DFT results

r2SCAN on r2SCAN+rVV10 geometries predicts that a C atom (in a molecule with no bond to the surface; bonded to H and 2 C; one of 5 alike) of intact adsorbed SiPh(OMe)3 on β-Si3N4(0001) slab terminated by 6.0 NH2 and 6.0 NH per square nanometer of surface (adsorbed at an areal density of 0.67/nm²) (remark: less sure, as electrons probably drifted into a level that the hole pulls down) has a q_Bader(C) with the core hole (hole charge included) of -1.25 e and a number of electrons gained by the adsorbate on core-hole formation from Bader analysis, which overestimates the charge transfer of 0.09. optB88-vdW on rev-vdW-DF2 geometries gives an ordered monolayer of the phosphonic acid C7H9O3P (R-PO(OH)2 → RPO3H* + ½ H2, R = benzyl) on unmodified nickel (111) (packing density 3.21 molecules/nm², 1 per supercell) (remark: not checked against measurements; noisy by about 0.05 eV) a substrate work function before coating of 5.39 eV. LAK on r2SCAN geometries predicts that a Ga atom (bonded to 4 O at 1.80 to 1.93 Å) in amorphous In-Ga mixed oxide with a molar In-to-Ga ratio of 1:5 (pristine, quenched model 8) (remark: such values missed their lab check; a learned potential made the glass) has a ⁷¹Ga C_Q of -26.7 MHz. GGA-PBEsol gives the band of the bend of OH bonded to Ga and In (the highest in wavenumber of 3 such; one mode per cell) at the reacting site after the step O-H* + AlMe3 → O-AlMe2* + CH4 on a-InGaZnO4 terminated by OH at an areal density of 6.9 nm⁻² (cell area 1.2 nm²) (remark: not checked against measurements; one small patch, and a learned potential made the glass; the product may have lower forms; rough, from few k-points) an in-plane infrared intensity I_x + I_y per cell of 54 km/mol.